DFT results

compound & space group & case & theory & remark & result & experiment \\
\hline
Te & Pm-3m & - & DFT (PBE) & - & density of states within about 0.4 eV of the Fermi level 0.613 states/eV per atom; shear modulus (Hill average) 11.69 GPa; Young's modulus (Hill average) 32.56 GPa; elastic constant C11 92.37 GPa; elastic constant C12 29.42 GPa; elastic constant C44 5.13 GPa & Te (P3121): Young's modulus = 41.3 GPa; Te (trigonal, P3121): shear modulus = 16 GPa \\
TaCsTe3 & P63/mmc & (10-10) face, 13.8 Å thick & WC & doubtful: it includes the strain energy of another functional's geometry & surface energy 0.1 J/m² & - \\